First-principles data

* AuNiSn (P4/nmm), on the lattice of CuNiSn: DFT-r2SCAN average nearest-neighbor distance 2.584 Å, average Au-site bond length (9 nearest neighbors) 2.655 Å
* Cu2GaPSe4 (I-42m), on the lattice of Cu2GaAsSe4: PET-OMat-S (machine-learned potential) lowest zone-center optical phonon frequency (negative if imaginary) 46.10 cm-1
* Zr2InC (R3m): DFT-r2SCAN formation energy per atom -0.84 eV/atom
* InAlSb2 (P-4m2): DFT-r2SCAN lattice constant a 4.498 Å, unit-cell parameter c 12.73 Å, theoretical density 4.968 g/cm3, average nearest-neighbor distance 2.738 Å